DFT results

A sheet of CuTe2Cl (+2.4% biaxial strain in its plane) was studied in WC, where its computed band gap equals 1.00 eV.
Within SCAN, WReTe4 in P-6m2 (on the lattice of TiReTe4) is found to have a computed band gap of 0.00 eV.
Within rVV10, TiV3O8 in P2/m is found to have a computed band gap of 0.00 eV.
GeSSe in Imma was studied in r2SCAN+rVV10, where its computed band gap equals 0.00 eV.
Within HSE06@PBE, Zn2Cd2Se3Te in P3m1 is found to have a computed band gap of 1.35 eV.
Hf3SnO8 in Immm was studied in HSE06 hybrid DFT, where its computed band gap equals 4.40 eV.
Within HSE06 hybrid DFT, AlN (aluminum nitride) in F-43m (on the lattice of GaN) is found to have a computed band gap of 4.54 eV. Experiment gives unstrained AlN (zincblende, F-43m) a band gap of 5.34 eV.
Mg2Cd4ZnHgTe8 in Imm2 (+2% biaxial strain in the (001) plane) was studied in DFT (PBE), where its computed band gap equals 0.48 eV.